Computed values

adsorbate-free Ru(0001), surface Ru atom (bonded to 9 Ru, and to N of the adsorbate; 0.1 Å above the adsorbate-free surface's top heavy atom; one of 3 alike) beside the adsorbed product of the step Ti(NMe2)3* → Ti(NMe2)2* + NMe2* (earlier: Ti(NMe2)4 dissociates at its bond to NMe2), coverage 0.99 per nm² by RPBE ΔSCF on r2SCAN+rVV10 geometries (remark: its lab check passed, but had no case like this; the product may have lower forms) => core-level Ru 3d5/2 binding energy (from the Fermi level, calibrated to one measured line) 279.84 eV, core-level Ru 3d5/2 binding-energy shift (relative to the substrate's own line) -0.16 eV
bare, unpassivated (110) RuAl, surface Ru atom (bonded to 6 Al and 4 Ru, and to B and Cl of the adsorbate; 0.1 Å above the adsorbate-free surface's top heavy atom; one of 2 alike) beside reacted BCl3 (split into BCl2 (on Ru) and Cl (on Al and Ru)), coverage 1.00 per nm² by r2SCAN ΔSCF on r2SCAN+rVV10 geometries (remark: its lab check passed, but had no case like this; its calibration, in a metal, may not carry over; other products may be lower) => core-level Ru 3d5/2 binding energy (from the Fermi level, calibrated to one measured line) 278.93 eV